{"compound": "Ti2AlC", "space_group": "P63/mmc", "system": "Cr on Ti's site", "method": "PBEsol on r²SCAN geometries", "magnetic moment on the Cr atom [Bohr magnetons]": 0}
{"compound": "Ti5Si3", "space_group": "#193", "system": "diffusion of interstitial Cr", "method": "PBEsol on r²SCAN geometries", "local magnetic moment on Cr in the transition state [Bohr magnetons]": 0}